Computed values

With r²SCAN, we obtain for Cu3Si (tricopper silicide) (space group #59) a net magnetization of 0.00 μB per atom.
Calculations on NaPrFeAlO6 (space group #11) with r2SCANh (remark: 4f moments left out) yield a net magnetization of 0.00 μB per atom.
Calculations on Tl3MoF6 (space group #12) with r²SCAN (remark: the magnetic order is undecided) yield a net magnetization of 0.30 μB per atom.
With r2SCAN+U, we obtain for Cu5(AsO4)3 (space group #15) a net magnetization of 0.00 μB per atom.
Calculations on Re2RuIr (space group #187) with r²SCAN yield a net magnetization of 0.00 μB per atom.
Calculations on Ba14CoHf12TaO42 (space group #156) with r2SCAN+rVV10 yield a net magnetization of 0.00 μB per atom.
With r2SCANh, we obtain for CdAu2SiS4 (space group I-42d) a net magnetization of 0.00 μB per atom.
With r²SCAN, we obtain for Sc3TiN3 (space group #8) a net magnetization of 0.00 μB per atom.